Computed values

crystal & symmetry & case & functional & remark & result \\
\hline
Ca2Cu2Ga & Immm & (001) surface & RPBE & - & DFT-RPBE adsorption energy E$_{ads}$ of N -0.27 eV \\
Ti$_4$NbN$_4$ & I4/m, no. 87 & (001) face & RPBE & - & DFT-RPBE adsorption energy E$_{ads}$ of N -2.26 eV \\
UCoNi & Imma & (010) surface & RPBE & - & DFT-RPBE adsorption energy E$_{ads}$ of N -1.52 eV \\
La$_6$Sn$_3$O$_2$ & I4/mmm, no. 139 & (001) face & RPBE & - & DFT-RPBE adsorption energy E$_{ads}$ of N -0.39 eV \\
Ta$_3$Al & Cmcm, no. 63 & (110) face & RPBE & - & DFT-RPBE adsorption energy E$_{ads}$ of N -2.25 eV \\
YNiSi & Pnma & (101) surface & RPBE & - & DFT-RPBE adsorption energy E$_{ads}$ of N -0.80 eV \\
Mn$_4$Sb$_3$Te & P-6m2, no. 187 & (0001) face & RPBE & - & DFT-RPBE adsorption energy E$_{ads}$ of N 0.61 eV \\
Sc$_4$S$_3$ & Cmmm, no. 65 & (201) face & RPBE & - & DFT-RPBE adsorption energy E$_{ads}$ of N -2.70 eV \\
PrCoC$_2$ & Cc, no. 9 & (010) face & RPBE & - & DFT-RPBE adsorption energy E$_{ads}$ of N -0.36 eV \\
ZrGe2 & Fddd & (111) surface & RPBE & - & DFT-RPBE adsorption energy E$_{ads}$ of N -0.18 eV \\
MnPtAl & P6$_3$/mmc, no. 194 & (0001) face, slab: large & RPBE & - & DFT-RPBE adsorption energy E$_{ads}$ of N 0.18 eV; DFT-RPBE adsorption energy E$_{ads}$ of O 0.53 eV; DFT-RPBE ΔΔE_ads(N − O) -0.35 eV \\
CaMg$_4$Sn$_2$ & R-3m, no. 166 & - & RPBE & −0.10 eV on another face & DFT-RPBE adsorption energy E$_{ads}$ of N -0.81 eV \\
B2 ScCu & - & (110) face & RPBE & - & DFT-RPBE adsorption energy E$_{ads}$ of N -1.79 eV \\
Er$_7$Ni$_2$Te$_2$ & Imm2, no. 44 & (011) face & RPBE & - & DFT-RPBE adsorption energy E$_{ads}$ of N -2.06 eV \\
Co$_4$Be$_3$Ge & P4/mmm, no. 123 & - & RPBE & - & DFT-RPBE adsorption energy E$_{ads}$ of N -1.13 eV \\
Sc$_5$O$_2$ & C2/c, no. 15 & (510) face & RPBE & - & DFT-RPBE adsorption energy E$_{ads}$ of N -3.30 eV \\
monoclinic Nb6C5 & C2/m & (131) surface & RPBE & - & DFT-RPBE adsorption energy E$_{ads}$ of N -1.22 eV \\
TiAl2 & Cmmm & (131) surface & RPBE & - & DFT-RPBE adsorption energy E$_{ads}$ of N -1.63 eV \\
Ti$_4$TaC$_4$ & C2/m, no. 12 & (31-2) face & RPBE & - & DFT-RPBE adsorption energy E$_{ads}$ of N -2.65 eV \\
Co$_2$CrAl & Fm-3m, no. 225 & (110) face & RPBE & - & DFT-RPBE adsorption energy E$_{ads}$ of N -1.28 eV \\
Y$_4$P$_3$S & I4/mmm, no. 139 & - & RPBE & - & DFT-RPBE adsorption energy E$_{ads}$ of N 0.56 eV \\
MnFeGa$_2$ & P4/mmm, no. 123 & (111) face & RPBE & - & DFT-RPBE adsorption energy E$_{ads}$ of N 0.23 eV \\
Eu$_3$HgO & Pm-3m, no. 221 & (100) face & RPBE & - & DFT-RPBE adsorption energy E$_{ads}$ of N -0.80 eV \\
Y5Si4 & P21/c & (100) surface & RPBE & - & DFT-RPBE adsorption energy E$_{ads}$ of N -0.94 eV \\